DFT results

* NbW2Ir3 [P4/mmm]: PET-OMat-S (machine-learned potential) elastic constant C44 181.9 GPa, Poisson's ratio (Hill average) 0.278, longitudinal speed of sound in a polycrystal 5.234 km/s, transverse speed of sound in a polycrystal 2.902 km/s, elastic Debye temperature 385.9 K
* chalcopyrite silver aluminum telluride: DFT-r2SCAN elastic constant C44 24.32 GPa, Poisson's ratio (Hill average) 0.333, longitudinal speed of sound in a polycrystal 3.671 km/s, transverse speed of sound in a polycrystal 1.836 km/s, elastic Debye temperature 195.9 K
* Sc2RhZn [Fm-3m, No. 225]: DFT-PBEsol elastic constant C44 46.62 GPa, Poisson's ratio (Hill average) 0.345, longitudinal speed of sound in a polycrystal 5.171 km/s, transverse speed of sound in a polycrystal 2.513 km/s, elastic Debye temperature 326.8 K
* BaCu3B2 [P6/mmm, No. 191]: PET-MAD-S 1.6 (machine-learned potential) elastic constant C44 47.28 GPa, Poisson's ratio (Hill average) 0.328, longitudinal speed of sound in a polycrystal 4.902 km/s, transverse speed of sound in a polycrystal 2.480 km/s, elastic Debye temperature 346.4 K